Within DFT-LDA, In$_2$Se$_2$HI in Pmm2 (remark: doubtful: it includes the strain energy of another functional's geometry) is found to have a formation energy per atom of -0.17 eV/atom.
Within DFT-LDA, WCuSe$_4$ in P2/m is found to have a formation energy per atom of -0.09 eV/atom.
NbZrCN in P4/mmm (P4/mmm ordering, 33% unlike pairs) was studied in PET-OMAD-S (machine-learned potential), where its formation energy per atom equals -1.21 eV/atom.
Ni$_2$CdO$_4$ in I4$_1$/amd was studied in PBE+U, where its formation energy per atom equals -1.10 eV/atom.
Cd$_2$BaSb$_2$ in Cmc2$_1$ was studied in PET-OMat-S (machine-learned potential), where its formation energy per atom equals -0.46 eV/atom.
Within optB88-vdW, ZrMoN2 in P-3m1 (P-3m1 order with 62% unlike pairs) (remark: doubtful: it includes the strain energy of another functional's geometry) is found to have a formation energy per atom of -1.08 eV/atom.
NiTi$_2$HfSi$_4$ in Pm was studied in DFT (PBEsol) (remark: doubtful: it includes the strain energy of another functional's geometry), where its formation energy per atom equals -0.62 eV/atom.
Within PET-OMat-S (machine-learned potential), RuCo in P4/mmm is found to have a formation energy per atom of 0.18 eV/atom.
SnTaS$_4$ in P-6m2 was studied in optB88-vdW, where its formation energy per atom equals -0.70 eV/atom.
Within DFT-LDA, Nb$_3$TaP$_4$ in Imm2 (remark: doubtful: it includes the strain energy of another functional's geometry) is found to have a formation energy per atom of -1.07 eV/atom.
Ca$_2$OsNaO$_6$ in Fm-3m was studied in MACE-MPA-0 (machine-learned potential), where its formation energy per atom equals -1.96 eV/atom.
AlBNP in P3m1 was studied in DFT (PBE), where its formation energy per atom equals -0.74 eV/atom.